Calculated properties

## Ca₂Mg₂TaNbN₆ [C2], 1 + 1 superlattice
PET-MAD-S 1.6 (machine-learned potential) results
bulk modulus: 131 GPa